Relaxed structures from a DFT study of interstitial O near the interface of orthorhombic Hf0.5Zr0.5O2(100) on amorphous SiO2

They can include metastable forms and reference structures, such as a clean host or a free molecule. Learned potentials proposed many of the starting structures, and made any amorphous part.

A periodic cell (Hf25O175Si37Zr25, charge -1, net moment 1 μB), relaxed in r2SCAN:
262
Lattice="11.3069 0 0 0.0483 11.343 0 0 0 25.8547" pbc="T T T"
O 8.552 5.94 0.008
O 11.266 10.19 0.03
O 2.943 6.026 0.098
O 5.011 7.612 0.14
O 6.741 1.024 0.189
O 7.315 8.878 0.217
O 9.328 1.858 0.271
O 4.925 4.147 0.371
O 0.19 6.489 0.394
O 2.513 10.891 0.395
Zr 9.195 4.107 0.869
Zr 2.431 1.819 1.029
Hf 3.578 9.207 0.985
Zr 11.245 8.491 1.155
Hf 1.401 5.063 1.253
Zr 4.703 5.856 1.298
Hf 10.473 0.556 1.394
Hf 5.946 2.811 1.355
Hf 8.222 7.412 1.397
Zr 6.79 10.671 1.367
O 1.874 8.157 1.69
O 8.784 10.755 1.734
O 11.034 3.827 1.788
O 4.272 1.661 1.888
O 6.611 6.266 1.88
O 0.895 1.049 2.421
O 7.66 3.369 2.43
O 3.062 5.597 2.533
O 5.14 10.243 2.493
O 2.097 3.348 2.567
O 8.893 5.634 2.614
O 4.275 7.822 2.584
O 9.864 7.93 2.562
O 11.021 10.183 2.637
O 6.565 1.071 2.743
O 5.255 4.231 2.939
O 7.386 8.832 2.89
O 2.642 9.819 2.869
O 9.805 1.674 3.035
O 0.708 6.156 3.032
Zr 0.244 2.854 3.599
Zr 2.45 7.438 3.621
Zr 7.074 5.162 3.66
Zr 9.262 9.715 3.717
Zr 4.77 0.716 3.809
Hf 8.011 1.85 4.018
Hf 5.604 8.675 3.968
Hf 1.18 10.815 4.016
O 2.772 0.724 4.088
Hf 3.476 4.199 4.084
Hf 10.292 6.311 4.056
O 10.332 4.228 4.506
O 5.868 6.654 4.483
O 1.033 8.643 4.454
O 8.117 11.113 4.523
O 4.208 2.429 4.842
O 0.403 1.304 5.043
O 7.255 3.556 5.025
O 2.738 5.885 5.094
O 9.514 8.104 5.067
O 4.971 10.427 5.117
O 1.768 3.496 5.216
O 3.888 8.167 5.216
O 8.459 5.822 5.257
O 10.686 10.393 5.251
O 6.307 1.247 5.365
O 6.929 8.853 5.674
O 9.172 2.031 5.762
O 4.785 4.536 5.762
O 0.099 6.477 5.806
Zr 2.356 1.61 6.034
O 2.099 10.769 5.952
Zr 9.079 4.076 6.326
Zr 4.583 6.475 6.306
Zr 0.077 8.629 6.295
Zr 6.884 10.874 6.358
Hf 5.68 2.879 6.549
Hf 10.408 0.669 6.624
Hf 8.112 7.449 6.604
Hf 1.362 5.125 6.682
Hf 3.614 9.682 6.69
O 1.927 8.402 7.12
O 4.06 1.606 7.208
O 10.942 3.973 7.157
O 6.427 6.323 7.153
O 8.707 10.864 7.19
O 0.891 1.186 7.593
O 7.566 3.449 7.681
O 3.153 5.703 7.698
O 9.884 7.975 7.662
O 5.418 10.244 7.728
O 11.05 10.245 7.829
O 8.766 5.703 7.862
O 4.277 8.022 7.89
O 6.501 1.175 8
O 1.973 3.489 8.004
O 7.515 8.622 8.331
O 9.767 1.781 8.418
O 5.191 3.91 8.394
O 0.748 6.233 8.388
O 3.078 10.745 8.464
Zr 0.206 2.914 8.948
Zr 6.917 5.215 8.894
Zr 2.489 7.429 8.906
Zr 9.228 9.767 8.903
Zr 4.747 0.65 9.006
Hf 1.213 10.875 9.143
Hf 10.203 6.44 9.192
Hf 7.916 1.954 9.322
Hf 5.704 8.736 9.324
Hf 3.409 4.062 9.359
O 1.191 8.793 9.641
O 5.683 6.621 9.693
O 10.307 4.381 9.832
O 3.516 1.985 10.015
O 8.278 11.306 9.977
O 0.614 1.244 10.132
O 2.725 5.838 10.291
O 9.608 8.183 10.252
O 5.133 10.474 10.333
O 7.295 3.72 10.405
O 8.398 6.004 10.409
O 10.713 10.416 10.37
O 3.894 8.222 10.571
O 6.186 1.476 10.661
O 1.596 3.564 10.681
O 11.312 6.582 11.038
O 7.035 8.979 10.96
O 4.676 4.322 11.071
O 9.153 2.237 11.153
O 2.238 10.864 11.15
Zr 2.173 1.581 11.541
Zr 9.043 4.304 11.49
Zr 4.465 6.423 11.471
Zr 0.155 8.707 11.453
Hf 10.003 0.458 11.669
Zr 6.754 10.993 11.716
Hf 8.257 7.587 11.846
Hf 1.23 5.298 11.874
Hf 5.909 3.07 12.125
O 6.402 6.419 12.171
O 1.848 8.267 12.304
Hf 3.379 9.549 12.298
O 10.858 4.032 12.541
O 0.26 1.519 12.642
O 8.487 11.149 12.615
O 3.008 5.839 12.862
O 9.907 8.226 12.901
O 3.479 1.014 12.991
O 8.795 5.844 13.007
O 10.997 10.375 12.953
O 5.184 10.414 13.136
O 6.092 1.3 13.179
O 7.451 3.847 13.247
O 4.63 7.778 13.206
O 1.89 3.309 13.304
Si 0.274 2.912 13.436
O 7.311 8.333 13.547
O 4.534 3.45 13.602
Si 6.125 7.286 13.584
Si 4.797 0.531 13.816
O 0.797 5.891 13.806
Si 10.355 9.329 14.025
Si 7.824 5.192 14.155
O 2.724 9.902 14.177
Si 2.278 6.16 14.347
Si 3.163 3.545 14.407
O 6.506 6.068 14.635
O 0.32 8.768 14.839
O 11.036 2.727 14.898
O 9.228 9.654 15.145
O 2.892 4.922 15.204
O 2.544 7.48 15.216
Si 1.895 8.972 15.183
O 4.752 0.697 15.447
O 2.856 2.386 15.505
O 8.707 5.009 15.498
O 0.371 0.323 15.996
Si 11.071 1.797 16.215
Si 4.096 1.864 16.395
O 9.538 7.387 16.453
O 9.519 1.608 16.627
O 5.066 3.177 16.55
Si 9.245 8.98 16.631
Si 9.422 5.799 16.729
O 1.817 9.59 16.705
O 10.818 5.042 17.065
Si 0.578 10.525 17.164
O 0.558 2.655 17.332
O 7.501 3.108 17.359
O 7.819 9.183 17.431
O 10.482 9.71 17.411
Si 6.036 3.621 17.765
O 3.662 1.455 17.911
Si 8.71 2.204 17.887
Si 11.105 3.842 18.131
O 6.093 5.205 18.134
O 8.639 5.604 18.116
O 0.848 0.015 18.522
O 8.091 0.969 18.709
O 9.754 3.133 18.726
Si 7.108 8.948 18.897
Si 7.335 5.839 19.003
O 5.544 2.816 19.078
O 5.495 9.12 19.173
O 0.712 4.36 19.33
O 7.322 7.41 19.302
Si 4.245 1.903 19.378
O 1.332 6.932 19.686
O 7.839 9.97 19.916
Si 8.476 0.084 20
Si 0.351 10.983 20
O 4.722 0.578 20.145
O 0.583 9.403 20.091
O 10.102 11.288 20.106
O 3.293 2.69 20.448
O 7.45 5.062 20.407
Si 1.194 5.467 20.374
O 3.116 8.772 20.415
Si 1.584 8.264 20.582
Si 4.725 8.843 20.599
O 2.649 5.125 20.962
O 1.017 0.47 21.172
O 7.994 0.889 21.286
O 5.085 4.359 21.301
O 5.248 7.483 21.311
Si 3.562 3.927 21.508
O 0.178 5.561 21.633
Si 4.707 0.207 21.727
Si 6.609 4.627 21.715
O 5.095 9.98 21.698
O 1.104 7.956 22.1
O 7.275 3.277 22.277
O 3.289 0.467 22.39
Si 7.264 1.68 22.454
Si 1.716 0.68 22.605
O 5.758 1.107 22.557
O 6.564 5.817 22.817
Si 0.456 6.638 22.822
Si 5.51 7.052 22.856
O 3.333 3.705 23.102
O 1.397 2.14 23.227
O 4.116 6.675 23.564
O 10.408 6.818 23.664
O 6.196 8.269 23.703
O 1.296 10.9 23.685
O 8.095 1.369 23.803
O 1.621 6.195 23.833
Si 2.482 2.884 24.233
Si 2.862 6.924 24.588
O 3.314 1.759 25.03
O 2.691 8.459 25.064
O 10.337 4.627 25.172
Si 10.115 6.304 25.204
Si 5.941 8.685 25.228
Si 7.931 1.865 25.31
Si 1.202 11.055 25.279
O 7.429 3.364 25.644
O 1.873 3.606 25.616
O 5.222 10.075 25.68
O 0.625 1.173 25.776
O 9.724 7.942 25.82

A periodic cell (Hf25O175Si37Zr25, charge -2), relaxed in r2SCAN:
262
Lattice="11.3069 0 0 0.0483 11.343 0 0 0 25.8547" pbc="T T T"
O 9.702 7.975 0.009
O 2.909 5.989 0.092
O 11.199 10.217 0.065
O 6.684 1.077 0.213
O 5.013 7.609 0.15
O 7.299 8.877 0.205
O 9.278 1.889 0.294
O 0.386 6.794 0.264
O 4.841 4.07 0.406
O 2.456 10.877 0.412
Hf 3.593 9.22 0.948
Zr 2.382 1.843 1.012
Zr 9.092 4.129 0.97
Hf 1.1 4.985 0.995
Zr 4.641 5.812 1.284
Zr 11.277 8.567 1.252
Zr 6.761 10.692 1.336
Hf 5.841 2.742 1.433
Hf 8.201 7.401 1.366
Hf 10.428 0.62 1.462
O 10.904 3.66 1.816
O 6.591 6.201 1.843
O 1.895 8.444 1.781
O 8.736 10.803 1.762
O 4.173 1.584 1.854
O 5.164 10.104 2.346
O 7.644 3.314 2.444
O 1.986 3.425 2.45
O 0.907 1.085 2.475
O 3.092 5.601 2.568
O 8.883 5.608 2.571
O 4.178 7.857 2.558
O 9.82 7.934 2.559
O 10.962 10.242 2.672
O 6.398 1.031 2.817
O 0.64 6.114 2.856
O 7.4 8.757 2.861
O 5.245 4.137 2.971
O 9.766 1.627 3.134
O 2.909 10.681 3.3
Zr 0.253 2.851 3.64
Zr 2.41 7.347 3.563
Zr 7.054 5.13 3.659
Zr 9.189 9.712 3.741
Zr 4.452 0.501 3.837
Hf 5.625 8.581 3.898
Hf 7.904 1.809 4.042
Hf 3.411 4.178 4.034
Hf 10.306 6.342 4.024
Hf 1.102 10.807 4.044
O 0.903 8.544 4.246
O 3.52 2.219 4.424
O 10.305 4.247 4.483
O 5.79 6.549 4.452
O 8.011 11.125 4.517
O 5.226 10.248 4.964
O 0.593 1.267 5.068
O 7.279 3.569 5.06
O 2.727 5.883 5.109
O 9.557 8.097 5.063
O 1.644 3.63 5.244
O 8.45 5.848 5.2
O 3.861 8.143 5.164
O 10.502 10.443 5.223
O 6.135 1.326 5.435
O 7.021 8.788 5.628
O 4.703 4.346 5.726
O 3.433 0.289 5.789
O 9.185 2.029 5.757
O 0.085 6.458 5.764
O 1.571 10.214 5.958
Zr 0.13 8.669 6.221
Zr 2.376 1.902 6.31
Zr 9.126 4.101 6.28
Zr 4.561 6.43 6.284
Zr 6.822 10.87 6.299
Hf 3.478 9.723 6.54
Hf 10.394 0.65 6.623
Hf 8.162 7.453 6.587
Hf 5.861 2.957 6.709
Hf 1.355 5.189 6.688
O 6.437 6.286 7.099
O 1.927 8.144 7.085
O 10.934 3.969 7.164
O 8.652 10.893 7.199
O 4.099 2.119 7.473
O 0.865 1.177 7.622
O 7.652 3.47 7.729
O 3.194 5.642 7.702
O 9.925 8.004 7.662
O 5.378 10.29 7.682
O 8.809 5.727 7.838
O 4.289 8.035 7.836
O 10.999 10.271 7.849
O 6.497 1.219 8.035
O 1.937 3.473 7.988
O 7.509 8.609 8.319
O 9.768 1.768 8.445
O 0.752 6.176 8.435
O 3.029 10.806 8.379
O 5.326 4.103 8.476
Zr 6.974 5.303 8.908
Zr 2.514 7.413 8.886
Zr 9.209 9.78 8.88
Zr 4.725 0.65 8.957
Zr 0.166 2.929 8.972
Hf 1.185 10.885 9.137
Hf 10.219 6.475 9.182
Hf 3.478 4.005 9.296
Hf 5.68 8.767 9.269
Hf 7.931 1.974 9.358
O 1.206 8.797 9.614
O 5.716 6.685 9.694
O 10.289 4.393 9.843
O 8.29 11.325 10.009
O 0.603 1.249 10.147
O 3.536 1.973 10.07
O 2.764 5.8 10.257
O 9.611 8.203 10.253
O 5.12 10.5 10.311
O 7.309 3.755 10.432
O 8.425 6.037 10.417
O 10.711 10.417 10.375
O 3.891 8.231 10.55
O 6.199 1.496 10.67
O 1.587 3.556 10.673
O 7.029 9.004 10.945
O 11.333 6.594 11.033
O 4.674 4.314 11.07
O 2.237 10.861 11.135
O 9.159 2.252 11.176
Zr 4.475 6.422 11.438
Zr 0.165 8.713 11.43
Zr 2.163 1.582 11.543
Zr 9.044 4.327 11.505
Hf 9.989 0.455 11.671
Zr 6.758 11.005 11.698
Hf 1.249 5.291 11.839
Hf 8.251 7.618 11.831
Hf 5.916 3.078 12.112
O 6.409 6.413 12.166
O 1.853 8.273 12.298
Hf 3.382 9.552 12.271
O 10.862 4.043 12.544
O 8.479 11.149 12.633
O 0.245 1.52 12.653
O 3.017 5.838 12.84
O 9.91 8.231 12.889
O 3.46 1.006 13.003
O 8.792 5.865 13.015
O 11.002 10.382 12.955
O 5.181 10.414 13.117
O 6.084 1.304 13.177
O 4.628 7.776 13.185
O 1.885 3.303 13.307
O 7.453 3.853 13.259
Si 0.266 2.917 13.434
O 7.301 8.342 13.542
O 4.536 3.445 13.604
Si 6.121 7.287 13.569
Si 4.792 0.527 13.8
O 0.805 5.89 13.783
Si 10.36 9.328 14.012
Si 7.819 5.204 14.15
O 2.732 9.9 14.167
Si 2.285 6.159 14.32
Si 3.163 3.543 14.398
O 6.505 6.082 14.636
O 0.322 8.768 14.837
O 11.019 2.726 14.899
O 9.23 9.638 15.138
O 2.894 4.924 15.19
O 2.548 7.475 15.201
Si 1.902 8.967 15.163
O 4.751 0.682 15.437
O 2.856 2.39 15.508
O 8.703 5.004 15.495
O 0.376 0.311 15.976
Si 11.07 1.781 16.202
Si 4.097 1.847 16.378
O 9.552 7.372 16.457
O 9.527 1.568 16.645
O 5.073 3.154 16.555
Si 9.251 8.964 16.62
Si 9.43 5.783 16.72
O 1.824 9.581 16.693
O 10.825 5.024 17.061
Si 0.582 10.512 17.143
O 0.561 2.635 17.322
O 7.514 3.076 17.359
O 7.824 9.158 17.427
O 10.485 9.701 17.4
Si 6.046 3.579 17.769
O 3.664 1.42 17.892
Si 8.721 2.177 17.9
Si 11.112 3.821 18.122
O 8.649 5.58 18.106
O 6.1 5.16 18.15
O 0.839 0.008 18.504
O 9.764 3.114 18.728
O 8.096 0.963 18.751
Si 7.109 8.913 18.888
Si 7.35 5.807 18.999
O 5.564 2.748 19.07
O 5.493 9.062 19.166
O 0.719 4.327 19.326
O 7.336 7.378 19.298
Si 4.25 1.848 19.359
O 1.35 6.888 19.679
O 7.82 9.943 19.912
Si 8.477 0.044 20.02
O 0.607 9.358 20.02
Si 0.353 10.936 19.974
O 4.696 0.514 20.13
O 10.101 11.218 20.099
O 3.305 2.649 20.421
O 7.483 5.032 20.401
Si 1.201 5.429 20.373
O 3.126 8.723 20.429
Si 1.588 8.227 20.565
Si 4.737 8.786 20.601
O 2.652 5.079 20.958
O 1.011 0.394 21.166
O 5.1 4.335 21.244
O 8.023 0.812 21.34
O 5.256 7.427 21.313
Si 3.584 3.885 21.476
O 0.179 5.536 21.626
Si 4.694 0.146 21.715
Si 6.618 4.585 21.69
O 5.123 9.93 21.686
O 1.062 7.949 22.074
O 7.274 3.225 22.234
O 3.272 0.361 22.384
O 5.737 1.075 22.524
Si 7.249 1.635 22.462
Si 1.704 0.616 22.603
O 6.575 5.755 22.807
Si 0.461 6.619 22.814
Si 5.524 6.994 22.862
O 3.386 3.636 23.064
O 1.41 2.108 23.155
O 4.141 6.609 23.579
O 10.418 6.76 23.674
O 6.221 8.206 23.695
O 1.24 10.893 23.714
O 8.041 1.378 23.842
O 1.657 6.176 23.78
Si 2.504 2.822 24.175
Si 2.875 6.897 24.593
O 3.288 1.693 24.995
O 2.749 8.444 25.027
Si 5.933 8.675 25.204
Si 7.879 1.911 25.34
Si 10.21 6.44 25.277
Si 1.142 11.065 25.313
O 1.857 3.574 25.501
O 10.683 4.805 25.549
O 5.223 10.085 25.562
O 7.407 3.419 25.662
O 0.575 1.191 25.798
O 8.635 5.903 25.79

A periodic cell (Hf25O175Si37Zr25, charge -2), relaxed in r2SCAN:
262
Lattice="11.3069 0 0 0.0483 11.343 0 0 0 25.8547" pbc="T T T"
O 9.7 7.977 0.009
O 11.19 10.238 0.029
O 2.901 5.998 0.076
O 6.741 1.059 0.153
O 4.948 7.656 0.217
O 7.273 8.849 0.233
O 9.32 1.876 0.264
O 4.904 4.124 0.343
O 0.381 6.788 0.283
O 2.443 10.909 0.358
Zr 9.126 4.128 0.94
Zr 2.402 1.817 0.961
Hf 1.154 5.011 1.01
Hf 3.559 9.311 1.099
Zr 11.303 8.584 1.212
Hf 5.903 2.782 1.333
Zr 4.642 5.832 1.269
Zr 6.825 10.687 1.296
Hf 10.454 0.599 1.44
Hf 8.22 7.4 1.392
O 4.251 1.596 1.743
O 8.791 10.743 1.728
O 10.923 3.708 1.824
O 6.594 6.201 1.828
O 1.883 8.419 1.85
O 0.924 1.071 2.446
O 7.67 3.316 2.398
O 2.001 3.368 2.424
O 5.302 10.054 2.402
O 3.088 5.542 2.509
O 8.895 5.608 2.564
O 9.892 7.927 2.554
O 6.463 1.016 2.736
O 4.168 7.863 2.673
O 11.022 10.226 2.679
O 5.261 4.076 2.937
O 0.669 6.141 2.904
O 7.469 8.685 2.941
O 3.006 10.698 2.978
O 9.772 1.632 3.087
Zr 4.591 0.492 3.627
Zr 0.23 2.85 3.621
Zr 7.066 5.127 3.649
Zr 2.439 7.304 3.653
Zr 9.251 9.71 3.732
Hf 3.407 4.051 3.944
Hf 7.922 1.842 4.028
Hf 10.289 6.319 4.014
Hf 5.638 8.555 4.009
Hf 1.255 10.873 3.977
O 3.429 1.954 4.363
O 10.336 4.261 4.523
O 5.826 6.494 4.468
O 1.252 8.788 4.457
O 8.095 11.134 4.504
O 0.492 1.278 5.023
O 7.323 3.596 5.031
O 2.79 5.748 4.991
O 9.601 8.116 5.039
O 5.063 10.337 5.027
O 1.655 3.544 5.185
O 8.49 5.865 5.213
O 6.193 1.342 5.329
O 3.961 8.044 5.311
O 10.729 10.402 5.257
O 7.021 8.85 5.62
O 9.158 2.029 5.746
O 4.647 4.132 5.658
O 0.216 6.564 5.67
O 2.435 11.036 5.691
Zr 2.279 1.786 6.249
Zr 9.07 4.09 6.312
Zr 0.092 8.675 6.274
Zr 6.867 10.914 6.299
Zr 4.614 6.178 6.39
Hf 10.354 0.659 6.633
Hf 1.303 5.129 6.589
Hf 8.174 7.505 6.587
Hf 3.647 9.65 6.63
Hf 5.743 2.821 6.781
O 4.112 1.484 6.983
O 6.526 6.438 7.077
O 1.904 8.601 7.132
O 8.743 10.783 7.116
O 10.943 3.934 7.154
O 2.91 5.905 7.464
O 0.827 1.163 7.615
O 5.396 10.207 7.648
O 7.527 3.479 7.724
O 9.932 7.985 7.651
O 8.802 5.702 7.83
O 11.06 10.257 7.835
O 6.685 0.972 7.919
O 2.093 3.402 7.915
O 4.267 7.986 7.952
O 5.022 4.824 8.11
O 0.689 6.234 8.335
O 7.539 8.645 8.336
O 9.732 1.797 8.42
O 3.05 10.79 8.395
O 5.215 2.659 8.805
Zr 4.742 0.643 8.919
Zr 6.92 5.326 8.859
Zr 2.476 7.395 8.869
Zr 9.233 9.78 8.902
Zr 0.218 2.902 8.954
Hf 10.208 6.454 9.19
Hf 1.22 10.834 9.169
Hf 5.705 8.761 9.307
Hf 7.856 1.963 9.356
Hf 3.601 3.817 9.385
O 1.197 8.769 9.65
O 10.338 4.378 9.825
O 5.824 6.744 9.784
O 8.35 11.308 10.015
O 0.571 1.215 10.143
O 3.396 1.775 10.096
O 2.819 5.782 10.19
O 9.611 8.184 10.254
O 5.184 10.51 10.29
O 7.288 3.769 10.404
O 8.433 6.014 10.41
O 10.724 10.385 10.377
O 1.628 3.525 10.63
O 3.895 8.228 10.614
O 6.313 1.44 10.792
O 0.054 6.58 11
O 7.048 8.992 10.987
O 9.144 2.251 11.137
O 4.721 4.267 11.068
O 2.18 10.78 11.198
Zr 4.486 6.412 11.429
Zr 9.046 4.306 11.466
Zr 0.158 8.697 11.452
Hf 9.956 0.446 11.635
Zr 2.115 1.498 11.6
Hf 1.266 5.261 11.788
Hf 8.238 7.576 11.837
Zr 6.747 10.958 11.766
Hf 5.961 3.03 12.16
O 6.404 6.346 12.207
Hf 3.352 9.493 12.332
O 1.826 8.226 12.357
O 10.874 4.029 12.492
O 0.188 1.507 12.664
O 8.478 11.166 12.66
O 3.011 5.813 12.808
O 9.889 8.208 12.892
O 10.977 10.362 12.946
O 8.803 5.825 13.01
O 3.425 0.951 13.055
O 4.624 7.718 13.228
O 5.158 10.375 13.156
O 6.056 1.272 13.256
O 1.885 3.261 13.28
O 7.491 3.802 13.286
Si 0.254 2.921 13.415
O 4.529 3.417 13.591
Si 6.12 7.225 13.601
O 7.292 8.29 13.562
O 0.797 5.842 13.74
Si 4.761 0.485 13.849
Si 10.323 9.321 14.006
Si 7.85 5.167 14.161
O 2.711 9.862 14.223
Si 2.265 6.136 14.29
Si 3.154 3.517 14.38
O 6.529 6.026 14.669
O 11.045 2.774 14.897
O 0.272 8.762 14.853
O 9.185 9.636 15.124
O 2.886 4.905 15.158
O 2.483 7.434 15.214
Si 1.851 8.933 15.196
O 4.712 0.645 15.487
O 2.844 2.382 15.509
O 8.742 4.991 15.505
O 0.366 0.329 15.959
Si 11.08 1.809 16.185
Si 4.072 1.84 16.398
O 9.516 7.384 16.478
O 9.528 1.612 16.598
O 5.058 3.142 16.564
Si 9.203 8.978 16.611
Si 9.427 5.793 16.738
O 1.757 9.562 16.723
O 10.83 5.058 17.094
Si 0.528 10.53 17.133
O 0.563 2.656 17.318
O 7.502 3.077 17.359
O 7.772 9.176 17.412
O 10.421 9.738 17.392
Si 6.035 3.577 17.771
O 3.633 1.437 17.917
Si 8.724 2.182 17.869
Si 11.109 3.83 18.129
O 8.633 5.574 18.117
O 6.087 5.157 18.161
O 0.759 0.053 18.484
O 8.134 0.929 18.687
O 9.758 3.112 18.717
Si 7.075 8.928 18.879
Si 7.333 5.816 19.004
O 5.56 2.751 19.079
O 5.464 9.082 19.175
O 0.703 4.325 19.349
O 7.307 7.392 19.276
Si 4.239 1.867 19.374
O 1.312 6.907 19.675
O 7.798 9.952 19.902
Si 8.461 0.052 19.997
O 0.618 9.395 19.987
Si 0.328 10.967 19.966
O 4.692 0.539 20.149
O 10.076 11.21 20.172
O 3.296 2.679 20.431
O 7.471 5.076 20.427
Si 1.181 5.449 20.375
O 3.11 8.721 20.446
Si 1.563 8.249 20.555
Si 4.718 8.805 20.614
O 2.642 5.119 20.948
O 1.021 0.445 21.125
O 5.085 4.38 21.234
O 7.953 0.882 21.26
O 5.259 7.458 21.333
Si 3.573 3.927 21.469
O 0.172 5.553 21.639
Si 4.688 0.17 21.732
Si 6.595 4.628 21.708
O 5.1 9.95 21.701
O 1.007 7.99 22.057
O 7.236 3.262 22.259
O 3.262 0.398 22.387
Si 7.236 1.667 22.44
Si 1.692 0.659 22.57
O 5.734 1.084 22.556
O 6.533 5.786 22.841
Si 0.438 6.655 22.812
Si 5.497 7.039 22.889
O 1.401 2.147 23.137
O 3.374 3.689 23.058
O 4.103 6.697 23.6
O 10.396 6.779 23.676
O 6.185 8.241 23.744
O 1.206 10.925 23.662
O 8.095 1.387 23.78
O 1.637 6.253 23.788
Si 2.5 2.855 24.156
Si 2.841 6.973 24.625
O 3.296 1.714 24.949
O 2.687 8.497 25.12
Si 7.936 1.897 25.287
Si 10.21 6.438 25.276
Si 5.88 8.692 25.256
Si 1.13 11.08 25.26
O 1.872 3.579 25.509
O 10.704 4.807 25.526
O 7.449 3.403 25.611
O 5.211 10.117 25.634
O 0.579 1.207 25.768
O 8.645 5.899 25.797
